First-principles data

r2SCAN+rVV10 gives BaAg2ZrS4 (barium silver zirconium sulfide) (space group #23) (at 300 kelvin) a phonon thermal conductivity along the a axis of 0.72 W/m·K, a lattice thermal conductivity along the b axis of 0.63 W/m·K and a lattice thermal conductivity κl in the c direction of 0.64 W/m·K.
DFT (r2SCAN) gives C14 TaCo2 (at 300 kelvin) (remark: metallic, and in good metals electrons carry most of the heat; the lattice part leaves out scattering by electrons, so may be too high) a lattice thermal conductivity κL of 8.1 W/m·K, an isotopically pure κph of 8.1 W/m·K, a lattice contribution to the thermal conductivity with 100 nm grains of 5.6 W/m·K, a lattice thermal diffusivity of 2.7 mm²/s, a volumetric heat capacity at constant volume of 3.03 MJ/(m³ K) and a heat-capacity-weighted anharmonic linewidth (% of frequency) of 0.87.
DFT (r2SCAN) predicts that ZnGaAlSe4 (zinc gallium aluminum selenide) (space group #82) (at 300 kelvin) has a phonon thermal conductivity along the a axis of 8.8 W/m·K, a lattice thermal conductivity along the b axis of 8.8 W/m·K and a lattice thermal conductivity κl in the c direction of 11 W/m·K.
r2SCAN+rVV10 gives ordered AgIn0.5Ga0.5Se2 (space group #82) (at 300 kelvin) a lattice thermal conductivity κL of 0.54 W/m·K, an isotopically pure κph of 0.54 W/m·K, a lattice contribution to the thermal conductivity with 100 nm grains of 0.48 W/m·K, a lattice thermal diffusivity of 0.35 mm²/s, a volumetric heat capacity at constant volume of 1.53 MJ/(m³ K) and a heat-capacity-weighted anharmonic linewidth (% of frequency) of 6.7.
r2SCAN+rVV10 predicts that SrZnSb (strontium zinc antimonide) (space group #12) (at 300 kelvin) has a phonon thermal conductivity along the a axis of 3.0 W/m·K, a lattice thermal conductivity along the b axis of 2.4 W/m·K and a lattice thermal conductivity κl in the c direction of 1.6 W/m·K.
r2SCAN+rVV10 predicts that K2PtSe2 (potassium platinum selenide) (space group #71) (at 300 kelvin) has a lattice thermal conductivity κL of 3.2 W/m·K, an isotopically pure κph of 3.2 W/m·K, a lattice contribution to the thermal conductivity with 100 nm grains of 2.2 W/m·K, a lattice thermal diffusivity of 2.1 mm²/s, a volumetric heat capacity at constant volume of 1.51 MJ/(m³ K) and a heat-capacity-weighted anharmonic linewidth (% of frequency) of 2.2.
DFT (r2SCAN) predicts that Co2MnAl (space group Fm-3m) (at 300 K) (remark: metallic, and in good metals electrons carry most of the heat; the lattice part leaves out scattering by electrons, so may be too high) has a lattice thermal conductivity κL of 49 W/m·K, an isotopically pure κph of 49 W/m·K, a lattice contribution to the thermal conductivity with 100 nm grains of 30 W/m·K, a lattice thermal diffusivity of 15 mm²/s, a volumetric heat capacity at constant volume of 3.21 MJ/(m³ K) and a heat-capacity-weighted anharmonic linewidth (% of frequency) of 0.33.
r2SCAN+rVV10 predicts that CuInSnSe4 (space group I-4) (at 300 K) has a phonon thermal conductivity along the a axis of 3.5 W/m·K, a lattice thermal conductivity along the b axis of 3.5 W/m·K and a lattice thermal conductivity κl in the c direction of 4.8 W/m·K.
DFT (r2SCAN) gives SrCaSi (strontium calcium silicide) (space group #62) (at 600 kelvin) a lattice thermal conductivity κL of 1.3 W/m·K, an isotopically pure κph of 1.3 W/m·K, a lattice contribution to the thermal conductivity with 100 nm grains of 1.0 W/m·K, a lattice thermal diffusivity of 0.93 mm²/s, a volumetric heat capacity at constant volume of 1.35 MJ/(m³ K) and a heat-capacity-weighted anharmonic linewidth (% of frequency) of 3.8.
r2SCAN+rVV10 predicts that HfSeS (space group P3m1) (at 300 K) has a phonon thermal conductivity along the a axis of 14 W/m·K, a lattice thermal conductivity along the b axis of 14 W/m·K and a lattice thermal conductivity κl in the c direction of 2.4 W/m·K.
DFT (r2SCAN) gives Mn2Ga5 (space group P4/mbm) (at 600 K) (remark: metallic, and in good metals electrons carry most of the heat; by PBEsol, their part is 21 W/(m K) at 300 K; the lattice part leaves out scattering by electrons, so may be too high) a phonon thermal conductivity along the a axis of 1.7 W/m·K, a lattice thermal conductivity along the b axis of 1.7 W/m·K and a lattice thermal conductivity κl in the c direction of 4.1 W/m·K.
r2SCAN+rVV10 gives NiPt2Se6 (nickel platinum selenide) (space group #12) (at 300 kelvin) a phonon thermal conductivity along the a axis of 2.3 W/m·K, a lattice thermal conductivity along the b axis of 46 W/m·K and a lattice thermal conductivity κl in the c direction of 24 W/m·K.
DFT (r2SCAN) predicts that LiScP2O7 (space group #4) (at 300 kelvin) has a lattice thermal conductivity κL of 3.4 W/m·K, an isotopically pure κph of 3.4 W/m·K, a lattice contribution to the thermal conductivity with 100 nm grains of 2.4 W/m·K, a lattice thermal diffusivity of 1.6 mm²/s, a volumetric heat capacity at constant volume of 2.12 MJ/(m³ K) and a heat-capacity-weighted anharmonic linewidth (% of frequency) of 2.3.
DFT (r2SCAN) predicts that Ag2GaBS4 (space group I-4) (at 300 K) has a lattice thermal conductivity κL of 0.95 W/m·K, an isotopically pure κph of 0.96 W/m·K, a lattice contribution to the thermal conductivity with 100 nm grains of 0.83 W/m·K, a lattice thermal diffusivity of 0.50 mm²/s, a volumetric heat capacity at constant volume of 1.89 MJ/(m³ K) and a heat-capacity-weighted anharmonic linewidth (% of frequency) of 3.6.
DFT (r2SCAN) predicts that NaYO2 (sodium yttrium oxide) (space group #15) (at 300 kelvin) has a lattice thermal conductivity κL of 5.5 W/m·K, an isotopically pure κph of 5.5 W/m·K, a lattice contribution to the thermal conductivity with 100 nm grains of 3.9 W/m·K, a lattice thermal diffusivity of 2.2 mm²/s, a volumetric heat capacity at constant volume of 2.57 MJ/(m³ K) and a heat-capacity-weighted anharmonic linewidth (% of frequency) of 2.1.
DFT (r2SCAN) predicts that Sr3CaO4 (space group Cmmm) (at 300 K) has a lattice thermal conductivity κL of 6.9 W/m·K, an isotopically pure κph of 6.9 W/m·K, a lattice contribution to the thermal conductivity with 100 nm grains of 4.1 W/m·K, a lattice thermal diffusivity of 3.1 mm²/s, a volumetric heat capacity at constant volume of 2.25 MJ/(m³ K) and a heat-capacity-weighted anharmonic linewidth (% of frequency) of 3.1.